Simulation summary

According to HSE06, a complex of one oxygen vacancy and 2 hydrogen atoms near the interface of amorphous SiO<sub>2</sub> with the β-Ga<sub>2</sub>O<sub>3</sub>(-201) substrate (1.0 Å into the β-Ga2O3 from interface 1) (remark: one site in one model; the passivant doesn't stay bonded at the defect; this method missed its lab check) has an isotropic part of the 69Ga hyperfine tensor at the atom with the largest spin, charge state +3 of 1633.1 MHz.

At the HSE06 level, a complex of one oxygen vacancy and 2 hydrogen atoms near the interface of Al<sub>2</sub>O<sub>3</sub> on GaN(0001) (1.1 Å into the amorphous Al2O3 from interface 1, the Ga face, (0001), of GaN against Al2O3) (remark: one site in one model; the passivant doesn't stay bonded at the defect; this method missed its lab check) shows an isotropic part of the 69Ga hyperfine tensor at the atom with the largest spin, charge state +3 of 1742.5 MHz.

At the HSE06 level, a V_N–F pair near the SiO<sub>2</sub>/Al<sub>0.25</sub>Ga<sub>0.75</sub>N heterointerface on the polar faces (1.3 Å into the Al0.25Ga0.75N from interface 1, the metal face, (0001), of Al0.25Ga0.75N against SiO2) (remark: one site in one model; this method missed its lab check) shows an isotropic part of the 69Ga hyperfine tensor at the atom with the largest spin, charge state +1 of 5194.1 MHz.

At the HSE06 level, an As vacancy with added F near the interface of Al2O3 on cation-terminated In0.5Ga0.5As(001) (2.0 Å into the In0.5Ga0.5As from interface 1, the upper cation-terminated (001) face of In0.5Ga0.5As against Al2O3) (remark: one site in one model; this method missed its lab check) shows an isotropic part of the 69Ga hyperfine tensor at the atom with the largest spin, charge state -1 of 1624.8 MHz.